PBE run on Ni2Ag3Cu2Ga intermetallic (space group #47), under 6 GPa finished: DOS at the Fermi level = 0.287 states/eV per atom